Computed values

With r2SCAN+rVV10, we obtain for a (001)-cut slab of θ-Al₂O₃ (C2/m) with 6 cationic layers and vacuum on both sides (11.8 × 2.9 × 5.6 Å cell setting, 2×1 lateral supercell, uptake of 1 H₂O per 34 Å² of each surface) (remark: not checked against measurements) a surface stress component parallel to the 5.81 Å lattice vector (positive = tensile) of 4.02 N/m, a surface stress in the in-plane direction orthogonal to the 5.81 Å edge of the surface cell (positive values tensile) of -1.64 N/m and an absolute off-diagonal component of the surface stress tensor, with one axis along the 5.81 Å cell edge of 0.10 N/m.
With r2SCAN+rVV10, we obtain for an unsupported (010) thin film of β-phase (C2/m) Ga₂O₃ with a thickness of 10 cation layers (HF adsorbed on both surfaces at 7 per 69 Å² each, indexed to lattice parameters 12.2, 3.0 and 5.8 Å) (remark: not checked against measurements) a surface stress component parallel to the 5.81 Å lattice vector (positive = tensile) of 0.61 N/m, a surface stress in the in-plane direction orthogonal to the 5.81 Å edge of the surface cell (positive values tensile) of -1.45 N/m and an absolute off-diagonal component of the surface stress tensor, with one axis along the 5.81 Å cell edge of 0.02 N/m.